| crystal | space group | functional | calculated min. direct gap [eV] |
|---|---|---|---|
| CaSO4 | P6222 | DFT-HSE06 | 7.62 |